ScFeC2 (P4/nmm, No. 129) was studied in LDA, where its magnetic moment per atom equals 0.3 μB/atom. Within WC, HfZrSn (P4/nmm) is found to have an average DOS within approximately ±0.4 eV of the Fermi level of 0.809 states/eV per atom. AlB2P2As (I-4m2, No. 119) was studied in HSE06 (remark: doubtful: it includes the strain energy of another functional's geometry), where its heat of formation equals -0.3 eV/atom. Within HSE06+D3(BJ), AgS2 (Fmmm, No. 69) is found to have an average DOS within approximately ±0.2 eV of the Fermi level of 0.110 states/eV per atom. A neutral vacant Zn site (site 3 of 3) in MgPd6Zn5 (Cmmm, No. 65) (36-atom cell) was studied in HSE06, where its average DOS within approximately ±0.4 eV of the Fermi level equals 0.189 states/eV per atom. Substitutional Li on the Si site in Zr2Si (I4/mcm, No. 140) (1 in 8) was studied in HSE06, where its substitutional energy equals 3.7 eV. Within PET-OMat-S (machine-learned potential), the (001) surface plane of WMoIrAg (Pmma, No. 51) (9.8 Å film) is found to have a surface energy of 2.6 J/m2. Within r2SCAN, substitutional Pb on the Ga site in β-AgGaO2 (1 in 8) is found to have a substitutional energy of 3.5 eV. Within r2SCAN+SOC, the (010) surface plane of Ta2NbP (Cmcm, No. 63) (9.6 Å film) (remark: doubtful: it includes the strain energy of another functional's geometry) is found to have a surface energy of 2.7 J/m2. Within HSE06, a (010) film of Ba4Ag2N (about 12 Å thick (on the ordered crystal's own axes), with Sr for the outermost Ba) is found to have a computed bandgap of 0.0 eV. PdCu3Ag5 (Imm2, No. 44) was studied in EAM (force field), where its Hill-averaged shear modulus G_H equals 36.81 GPa, its aggregate Young's modulus Y (VRH) equals 100.2 GPa, its highest zone-center phonon frequency of the computed cell equals 185.4 cm⁻¹, its PdCu8–PdAg8 mixing energy (I4/mmm endmembers as reference) equals 38.40 meV/atom, its Poisson's ratio from the Hill-averaged bulk and shear moduli equals 0.361 and its longitudinal sound velocity v_l (polycrystalline) equals 4.097 km/s. Within r2SCAN, Ca3WO6 (R-3, No. 148) is found to have a cell parameter a of 9.358 Å and a lattice parameter c of 10.97 Å. Within r2SCAN+rVV10, Ca2LaAg2Al7 (R-3m, No. 166) is found to have an average DOS within approximately ±0.4 eV of the Fermi level of 0.383 states/eV per atom. Within HSE06, BaSrCu2Si2 (P-3m1, No. 164) is found to have a computed bandgap of 0.0 eV. Within r2SCAN+SOC, Ta3Al2 (P4/mbm, No. 127) is found to have an average DOS within approximately ±0.2 eV of the Fermi level of 0.298 states/eV per atom. Within HSE06, substitutional B on the C site in TiC2O6 (P21/c, No. 14) (25% B) is found to have a computed widest DOS gap near the Fermi level E_F of 2.057 eV, a computed gap between the highest occupied and lowest unoccupied levels of 1.961 eV, a total spin magnetic moment of the cell of 1 μB and a maximum spin magnetic moment on a single atom of 0.348 μB. A (100) film of Ag8Cu (about 9 Å thick ({731} on the underlying cubic axes), with Pd for the outermost Ag) was studied in r2SCAN, where its work function equals 4.5 eV. The (001) surface of CoRuP2 (P21/m) (11.5 Å film) was studied in r2SCAN, where its mean nearest-neighbor separation equals 2.227 Å, its slab thickness d between the centres of the outermost atoms equals 10.63 Å and its min. internuclear distance equals 2.139 Å. Within rev-vdW-DF2, substitutional Hg on the In site (site 3 of 3) in Ba2AuIn4Ge3 (P-4m2, No. 115) (25% Hg) is found to have an average DOS within approximately ±0.4 eV of the Fermi level of 0.446 states/eV per atom. The (010) surface plane of Sc2Ni2Si (C2/c, No. 15) (7.5 Å film) was studied in HSE06, where its work function equals 3.7 eV. Hf3ZrNi4Ga2Bi2 (C2) was studied in LDA (remark: doubtful: it includes the strain energy of another functional's geometry), where its heat of formation equals -0.5 eV/atom. Within PBEsol, a neutral Cu-on-Ga antisite (next to 6 Cu) in Hf2NiCu3Ga2 (P3m1) (32-atom cell, from the pure elements) is found to have a defect formation enthalpy ΔH_f of 1.0 eV. Within rev-vdW-DF2, the (100) surface plane of IrRh2Zn (I-4m2, No. 119) (3.8 Å film) is found to have a work function of 5.1 eV. Within PBEsol, Cu8In6Sn6Bi3Sb (Pm, No. 6) is found to have a heat of formation of 0.0 eV/atom. The (010) surface plane of Tl2HgSe2 (Pbam, No. 55) (5.7 Å film) was studied in PBEsol, where its ionization potential (IP) equals 4.8 eV. A neutral vacant Zn site (site 1 of 2) in CdZn3O4 (R-3m, No. 166) (32-atom cell, from the pure elements) was studied in r2SCAN, where its defect formation enthalpy ΔH_f equals 4.9 eV. Within SevenNet-0+D3(BJ) (machine-learned potential), substitutional Te on the Se site (site 2 of 3) in SrPSe3 (P21/c, No. 14) (1 in 24) is found to have a substitutional energy of 0.4 eV. Au substituting for Ni (next to 1 Ge, 3 Si and 4 Ti) in Ti2Ni2GeSi (R3m) (1 in 8) was studied in r2SCAN, where its computed widest DOS gap near the Fermi level E_F equals 0.618 eV and its computed gap between the highest occupied and lowest unoccupied levels equals 0.000 eV. The (11-20) surface of MoZnInF6 (P312) (11.0 Å film) was studied in HSE12s, where its magnetic moment per atom equals 0.3 μB/atom. Measurements on undoped BaZrO3 (cubic perovskite, Pm-3m) find a band gap of 5.3 eV. Substitutional Hf on the Zr site in BaZrO3 (I4/mcm, No. 140) (1 in 8) was studied in GW (G₀W₀@r2SCAN), where its computed widest DOS gap near the Fermi level E_F equals 4.809 eV and its computed gap between the highest occupied and lowest unoccupied levels equals 4.809 eV. Mn substituting for Cd in stannite Cu2CdGeSe4 (I-42m) (1 in 4) was studied in MS-B86bl, where its total spin magnetic moment of the cell equals 4.995 μB and its maximum spin magnetic moment on a single atom equals 4.360 μB. The (100) surface plane of TaIrO4 (C2/m, No. 12) (11.9 Å film) was studied in OFR2, where its electron affinity (EA) equals 5.3 eV.